Simulation summary

crystal  symmetry  case  theory  remark  vt (polycrystal) [km/s]  Debye temperature from elastic constants [K]
Mg3Nb2O8  C2/m  -  PBEsol  -  3.577  523.0
MnNbGaC  P-6m2  -  PBEsol  -  3.479  498.7
YCoC  P42/mmc  -  r2SCAN  -  3.378  452.1
TiSiO4 (titanium orthosilicate)  Cmmm  -  r2SCAN  -  6.146  973.4
NbWMn2  P4/mmm  ordered P4/mmm structure with 67% unlike-atom pairs  MACE-MPA-0 (machine-learned potential)  -  2.667  371.4
Pt2PdMn3  P3m1  -  PBEsol  not the ground state  2.392  331.3
VCu8  I4/mmm  -  PBEsol  not the ground state  2.320  343.1
RuP  Immm  -  r2SCAN  -  2.477  349.3
Al8P5Bi3  Amm2  -  r2SCAN  -  3.025  345.7
Ba5Mg  Cmmm  -  PBEsol  -  1.345  120.0
Y2PdMn3Ga4  P-4m2  -  PBEsol  -  2.153  277.7
MnFe3  Pmma  -  MACE-MPA-0 (machine-learned potential)  -  3.171  465.0
BaVO2H  P4/mmm  -  PBEsol  -  3.705  532.6
ordered ZnSe0.5Te0.5  Cm  -  PBEsol  -  2.127  241.7
Rb4KI5  Immm  -  PBEsol  -  1.234  113.1
Cu2HgGeTe4  Ama2  -  PET-MAD-S 1.6 (machine-learned potential)  -  1.543  168.0